{"formula": "wurtzite AlN", "sg": "P63mc, No. 186", "case": "O_N–H_i center, charge +1, spin 1/2, about Cs symmetry, nucleus: Al with 3 N at 1.87 to 1.89 Å, 1 H at 1.96 Å and 1 O at 1.98 Å, 1.96 Å from the atom with the most spin, mean of 2 alike", "xc": "r2SCAN on HSE06 geometries", "remark": "this charge is never the stable one", "²⁷Al quadrupolar coupling constant [MHz]": 13.1, "net spin within the atom's Voronoi cell [electrons]": 0.004}
{"formula": "α-Al2O3", "sg": "R-3c", "case": "N on O's site, charge +2, spin 1/2, about C1 symmetry, nucleus: Al with 5 O at 1.83 to 1.96 Å and 1 N at 2.11 Å, 2.11 Å from the atom with the most spin", "xc": "r2SCAN on HSE06 geometries", "²⁷Al quadrupolar coupling constant [MHz]": 4.53, "net spin within the atom's Voronoi cell [electrons]": 0.003}